Simulation summary

Formula & System & Functional & Remark & Result \\
\hline
reaction Ru(cymene)(chd)* → Ru(cyclo[C(C(CH3)2)CHCHC(CH3)CHCH])(chd)* + H* on Ru(0001) & chd: 1,3-cyclohexadiene, cymene: p-cymene & optB88-vdW//rev-vdW-DF2 & this method puts whole depositions too far uphill; a bond is so stretched that an adsorbate may be little more than its pieces & reaction energy (each species adsorbed separately) -2.16 eV \\
bare Mo(110) & etch step CCl4(g) → CCl (on 3 Mo) + 3 Cl (each on 3 Mo) (CCl4 breaking its C-Cl bond), 1.12 nm² cell & RPBE//r²SCAN+rVV10 & not checked against measurements & reaction energy (from the separated reactants to the product) -7.13 eV \\
dried a-SiO₂ substrate with strained Si exposed at the surface and free OH at 1.4 groups/nm² & reaction O-H* + B2H6 → O-B2H5* + H2, surface cell area 1.45 nm² & rev-vdW-DF2//r²SCAN+rVV10 & not checked against measurements; one patch of a glass that a learned potential made; other bonds change too; the gaseous product is hardly bound there; the slab has a lower form & reaction energy (from the separated reactants to the adsorbed products) 0.04 eV \\